According to r²SCAN, Ca2Ag2Zn15 (R-3m) has an ε_2^inter(3 eV) of 12 and an ε_2^inter(5 eV) of 4.4.
At the r²SCAN level, ErNiIn (P-62m) shows an ε_2^inter(3 eV) of 15 and an ε_2^inter(5 eV) of 6.2.